DFT results

1. K3CuCr2O8 (P-3m1): PBE+U calculated energy gap 1.93 eV